Q: What does PBEsol give for SnHgSe (space group No. 156) (remark: without LO-TO splitting)?
A: The highest Γ-point phonon frequency is 133 1/cm.

Q: What does PBEsol give for CoV3Hf2 (space group No. 166)?
A: The computed bandgap is 0.00 eV.

Task: estimate the MACE-MPA-0 (machine-learned potential) result for cubic double perovskite NbAlSr2O6 (+1% biaxial strain in the (001) plane).
Answer: volume per atom 12.4 Å³ per atom

Task: estimate the EAM (force field) result for CuMoTi (space group No. 129) (+1.5% biaxial strain in the (100) plane).
Answer: volume per atom 15.4 Å³ per atom

Task: estimate the r2SCAN result for TaTlF6 (space group No. 225) (remark: without LO-TO splitting).
Answer: highest Γ-point phonon frequency 691 1/cm

Task: estimate the BEEF-vdW result for Na2Cu2ZrTe4 (space group C2/m).
Answer: DOS near E_F (about ±0.2 eV) 0.141 states/eV per atom

Q: What does r2SCAN+D3(BJ) give for HfVSe4 (space group P2/m)?
A: The mean distance between the vanadium site and the 6 closest atoms is 2.542 angstrom.

Q: What does vdW-DF-C09 give for BaAuZn2Sn (space group I4mm)?
A: The DOS near E_F (about ±0.2 eV) is 0.376 states/eV per atom.

Q: What does HSEsol+SOC give for CsKAuAs (space group Ama2)?
A: The electron band mass is 0.55 m_e.

Task: estimate the Stillinger-Weber (force field) result for Zn3HgSTe3 (space group No. 156).
Answer: softest optical mode frequency at q = 0 (negative if unstable) 35.82 1/cm

Q: What does r2SCAN give for BiInLu2O6 (space group No. 146)?
A: The softest optical mode frequency at q = 0 (negative if unstable) is 97.24 1/cm, the mean clamped-ion dielectric constant is 4.796, the long-wavelength index of refraction (isotropic average) is 2.190 and the birefringence (n_e − n_o) is -0.046.

Task: estimate the r2SCAN result for ScIn2AlN4 (space group Amm2).
Answer: lattice constant a 3.399 angstrom, unit-cell edge length b 6.882 angstrom, length of lattice vector c 9.522 angstrom, ρ 5.332 g/cc, average nearest-neighbor distance ⟨d_NN⟩ 2.008 angstrom and shortest bond length from Sc to its first coordination sphere 2.051 angstrom